First-principles data

Task: estimate the r2SCAN result for α-ZrSi [Pnma, No. 62].
Answer: net magnetic moment μ 0.00 μB per atom

Q: What does r2SCAN give for a (001) slab of KYNi4As4 (potassium yttrium nickel arsenide) [P4/mmm, No. 123] (without spin polarization)?
A: The surface energy σ is 0.38 J m-2.

Task: estimate the HSE06 with charge correction, and PBE+U band edges corrected to HSE06 result for the As impurity in Al8Ga28N36.
Answer: E_t − E_v 0.7011 eV

Task: estimate the r2SCAN result for CsCl-type ThBi.
Answer: maximum local magnetic moment 0.40 μB, saturation magnetization 0.15 T and abs(P(E_F)) 3 %

Q: What does r2SCAN+rVV10 give for Li2PbCl6 (lithium lead chloride) [C2/m, No. 12]?
A: The formation energy from the elements is -1.42 eV/atom.

Task: estimate the r2SCAN result for the Sc-Rh-In compound ScRh4In4 [R-3m, No. 166].
Answer: net magnetic moment μ 0.00 μB per atom

Q: What does HSE06 give for ZnB2S4 [P2_1, No. 4]?
A: The computed E_g (direct) is 3.11 eV.

Task: estimate the r2SCAN+rVV10 result for SrAgSb (strontium silver antimonide) [P4/nmm, No. 129].
Answer: formation energy from the elements -0.81 eV/atom